Computed values

[ωB97M-V//ωB97X-D3(BJ)] the gas-phase dissociation Zr(SMe)4⁻ → Zr(SMe)3⁻ + SMe (remark: not checked against measurements): 0 K dissociation energy = 4.00 eV
[scalar-relativistic CCSD(T)] isolated neutral N–La atom pair, different orbitals for different spins, lowest state found (remark: unlike r2SCAN's): net number of unpaired spins at a separation of 0.8 Å = 0.00